First-principles data

CHA-SiO2 (8 CF2 bridges) / PBE perturbation theory for the electronic part and Born charges, with r2SCAN-D4 force constants / static dielectric constant εs: 3.25